formula, system, functional, remark, result
SiClOH* → OH* + SiCl* on Si-terminated tetragonal WSi2(112), -, RPBE//rev-vdW-DF2, -, activation barrier relative to the adsorbed reactant 0.44 eV
reaction Ru(dmbd)(CO)3* → Ru(CO)3* + dmbd* on Ru(0001) precovered with 0.6 dmbd per nm², "1.59 nm² cell, dmbd: 2,3-dimethylbutadiene", RPBE//rev-vdW-DF2, a ligand is bound by another atom than usual; DFT didn't follow the whole path, activation barrier relative to the adsorbed reactant 1.21 eV
surface reaction CHCHCHCHC_ads → CCHCHCHC_ads + H_ads on single-crystal Co(0001), -, optB88-vdW//rev-vdW-DF2, the same calculation in rev-vdW-DF2 missed its lab check, activation barrier relative to the adsorbed reactant 0.25 eV
decomposition step of surface-bound cyclic CH2CH2CH2CH2CH2CH2 to cyclic CH2CH2CH2CH2CH2CH plus adsorbed H on Mo(110), -, r2SCAN+rVV10//rev-vdW-DF2, the same calculation in rev-vdW-DF2 missed its lab check, activation barrier relative to the adsorbed reactant 0.70 eV; transition-state energy referenced to the vapor-phase reactant -0.05 eV
the reaction O2* → 2 O* on Ir(111) precovered with 1.9 CH2CHCH2 per nm², 1.03 nm² cell, rev-vdW-DF2, this method missed its lab check on clean surfaces' barriers, "activation barrier relative to the adsorbed reactant 0.08 eV; reverse activation barrier from the separately adsorbed products 2.27 eV; ΔΔE_TS (covered − clean, each vs. gas phase) -0.20 eV"
the reaction CH3C* → CH2C* + H* on Al-terminated θ-CuAl2(001), -, rev-vdW-DF2, this method missed its lab check; the surface itself rearranges, activation barrier relative to the adsorbed reactant 1.32 eV
reaction SiN(C(CH3)(NCH(CH3)2))(CH(CH3)2)* → iPr-amd* + Si* on Cu(111), "iPr-amd: N,N'-diisopropylacetamidinate", optB88-vdW//rev-vdW-DF2, the same calculation in rev-vdW-DF2 missed its lab check, activation barrier relative to the adsorbed reactant 0.83 eV
Ti(NH3)I(ad) → Ti(NH2)(HI)(ad) on TiN(100) (N/Ti-terminated), -, rev-vdW-DF2, "this method missed its lab check; the barrier may be too low, as DFT didn't follow the whole path", activation barrier relative to the adsorbed reactant 2.26 eV
the reaction TaNF* → TaF* + N* on N-terminated ε-TaN(10-11), -, rev-vdW-DF2, this method missed its lab check; the saddle has no imaginary mode on a rigid slab, activation barrier relative to the adsorbed reactant 1.37 eV
"MoSi2(112) surface reaction MoOBr* → MoBr* + O* (tetragonal structure, Si-terminated slab, 12.1 at./nm² of preadsorbed O)", surface cell area 1.24 nm², r2SCAN+rVV10//rev-vdW-DF2, "the same calculation in rev-vdW-DF2 missed its lab check on clean surfaces' barriers; the surface itself rearranges; the layer rearranges into a higher form than its reference, and a lower one may exist; the layer has a lower arrangement that the search missed; the barrier may be too high, as the path starts above the reactants' lowest state; may include a further rebuilding of the surface", activation barrier relative to the adsorbed reactant 2.30 eV
reaction EtCpH* → (EtCp)* + H* on Al/Ni-terminated NiAl(110), EtCpH: 1-ethylcyclopentadiene, optB88-vdW//rev-vdW-DF2, the same calculation in rev-vdW-DF2 missed its lab check, activation barrier relative to the adsorbed reactant 0.51 eV; transition-state energy referenced to the vapor-phase reactant -0.27 eV
scission of surface-bound SiH3CH3 into surface-bound CH3 and SiH3 on the Ni/Si termination of NiSi(111), -, r2SCAN+rVV10//rev-vdW-DF2, the same calculation in rev-vdW-DF2 missed its lab check, activation barrier relative to the adsorbed reactant 1.28 eV; transition-state energy referenced to the vapor-phase reactant 0.86 eV
CCHCCHC(ads) → CHCCHC(ads) + C(ads) on Rh(111), -, r2SCAN+rVV10//rev-vdW-DF2, the same calculation in rev-vdW-DF2 missed its lab check; the slab's lower magnetic state isn't used, activation barrier relative to the adsorbed reactant 1.18 eV
reaction Sc(CH3NC(CH3)NCH2)* → Sc* + CH3NC(CH3)NCH2* on Al/Sc-terminated Al3Sc(111) precovered with 12.1 N per nm², surface cell area 1.16 nm², rev-vdW-DF2, "this method missed its lab check on clean surfaces' barriers; the surface itself rearranges; the layer rearranges into a lower form than its reference; the layer has a lower arrangement that the search missed; counts from the reactant's rearranged layer; the top may be too high, as its layer is in a higher form than the reactant's; may include a further rebuilding of the surface; only an estimate, as no saddle converged", activation barrier relative to the adsorbed reactant 1.68 eV
the reaction TiCl2* → TiCl* + Cl* on Si-terminated TiSi(210) (axes b < c < a), -, r2SCAN+rVV10//rev-vdW-DF2, the same calculation in rev-vdW-DF2 missed its lab check; the top lies below the separated reactants or products, activation barrier relative to the adsorbed reactant 1.00 eV
formation of CH3NCH2* and H* from adsorbed N(CH3)2 on (010)-oriented ScSi with Sc/Si surface termination (Miller indices for c < a < b), -, rev-vdW-DF2, this method missed its lab check, activation barrier relative to the adsorbed reactant 0.97 eV
"N–O bond cleavage in adsorbed NO, leaving N* and O*, on TaSi2(10-12) with Si termination", -, r2SCAN+rVV10//rev-vdW-DF2, the same calculation in rev-vdW-DF2 missed its lab check; the surface itself rearranges, activation barrier relative to the adsorbed reactant 0.32 eV
scission of surface-bound CCCC into surface-bound CCC and a carbon adatom on the Al/Co termination of CoAl(110), -, RPBE//rev-vdW-DF2, -, activation barrier relative to the adsorbed reactant 1.67 eV
the reaction MoO(NH3)Cl3* → MoOCl3* + NH3* on Mo/N-terminated β-Mo2N(001), -, rev-vdW-DF2, "this method missed its lab check; only an estimate, as no saddle converged", activation barrier relative to the adsorbed reactant 0.99 eV
"loss of one I atom from adsorbed TiI3 to the surface, forming TiI2* and I*, on Al-terminated Al3Ti(110)", -, RPBE//rev-vdW-DF2, -, activation barrier relative to the adsorbed reactant 0.21 eV
elementary step SiI2N(C(CH3)(NCH3))(CH3)* → SiI2* + Me-amd* on CoSi(100) with mixed Co/Si termination, "Me-amd: N,N'-dimethylacetamidinate", RPBE//rev-vdW-DF2, further bonds break past the saddle, activation barrier relative to the adsorbed reactant 0.10 eV
the reaction CCN* → C2* + N* on Si-terminated CoSi2(111), -, r2SCAN+rVV10//rev-vdW-DF2, the same calculation in rev-vdW-DF2 missed its lab check; the surface itself rearranges, activation barrier relative to the adsorbed reactant 1.14 eV
conversion of cyclo[C(CH2CH3)(SiH)CHCHCHCH](ads) to EtCp(ads) and SiH(ads) on δ-Ni2Si(100) terminated by nickel (cell setting b < a < c), -, optB88-vdW//rev-vdW-DF2, the same calculation in rev-vdW-DF2 missed its lab check, activation barrier relative to the adsorbed reactant 0.64 eV
Al(N(CH3)2)2Br* → Al(N(CH3)2)2* + Br* on the Al-terminated Al3Ta(110) surface, -, rev-vdW-DF2, this method missed its lab check; the top lies below the separated reactants or products, activation barrier relative to the adsorbed reactant 0.52 eV; transition-state energy referenced to the vapor-phase reactant -2.63 eV